At the MACE-MPA-0 (machine-learned potential) level, CaTiCd4Sb4 in P2/m shows an E_form of -0.21 eV/atom.
At the r²SCAN+rVV10 level, La2CrNiO6 in R-3 (remark: doubtful: it includes the strain energy of another functional's geometry) shows an E_form of -2.94 eV/atom.
According to r2SCAN meta-GGA, Mn3PtRu2Sb3 in P3m1 (remark: doubtful: it includes the strain energy of another functional's geometry) has an E_form of -0.27 eV/atom.
At the PBE+D3(BJ) level, Li6O2ClBr in P4/mmm (remark: doubtful: it includes the strain energy of another functional's geometry) shows an E_form of -1.89 eV/atom.
According to r2SCAN meta-GGA, EuGaO3 in C2/m (remark: doubtful: it includes the strain energy of another functional's geometry) has an E_form of -2.60 eV/atom.
According to SevenNet-l3i5 (machine-learned potential), LuTi2S4I in P4/mmm has an E_form of -1.32 eV/atom.
At the r2SCAN meta-GGA level, Cr3NiBi4 in P-3m1 shows an E_form of 0.10 eV/atom.
At the SevenNet-l3i5+D3(BJ) (machine-learned potential) level, GeSSe in P3m1 shows an E_form of -0.26 eV/atom.
At the DFT (PBE) level, Na3GaO3 in C2/m (remark: doubtful: it includes the strain energy of another functional's geometry) shows an E_form of -1.56 eV/atom.
According to r2SCAN meta-GGA, Sn2Ge5Si in P3m1 has an E_form of 0.09 eV/atom.
According to r2SCAN meta-GGA, Sb4GaAlAs6 in P3m1 (remark: doubtful: it relaxed to a cell whose proportions differ from the given one's by over 8%) has an E_form of -0.05 eV/atom.
At the DFT (PBE) level, Mg2GeSiN4 in P21 (remark: doubtful: it includes the strain energy of another functional's geometry) shows an E_form of -0.82 eV/atom.
According to rev-vdW-DF2, HfTaC2 in P2/m (ordered P2/m structure) (remark: doubtful: it includes the strain energy of another functional's geometry) has an E_form of -0.91 eV/atom.
At the DFT (PBEsol) level, GeSc2SeTe3 in Imm2 shows an E_form of -0.90 eV/atom.
According to r²SCAN+rVV10, Co3Sn3Si in Cm (remark: doubtful: it includes the strain energy of another functional's geometry) has an E_form of 0.00 eV/atom.
At the DFT (PBEsol) level, MoReS2Se2 in P3m1 (remark: doubtful: it includes the strain energy of another functional's geometry) shows an E_form of -0.55 eV/atom.